Calculated properties

Calculations on LaAg5Al2 (Immm) with DFT-r2SCAN yield a volume-normalized absorption cross section of a small nanosphere in water (400–700 nm) of 31 μm²/μm³ and a volume-normalized absorption cross section of a small nanosphere in water (700–1350 nm) of 3.6 μm²/μm³.